Computed values

Q: What does r2SCAN+rVV10 give for orthorhombic CoAlO₄ (Cmmm)?
A: The magnetization M is 0.33 μ_B/atom.